Formula & System & Theory & Remark & Electron affinity [eV] \\
\hline
Ga6TeS2Se3 & sheet & r2SCAN & doubtful & 3.6 \\